V_O near the a-SiO2/a-InGaZnO4 interface, model 2 (1.8 Å into the amorphous SiO2 from interface 2) was studied in r2SCAN meta-GGA (remark: one site in one model; a metastable level in HSE06; the same calculation in HSE06 missed its lab check), where its Et − Ev (+1/0), a-InGaZnO4 equals 1.48 eV.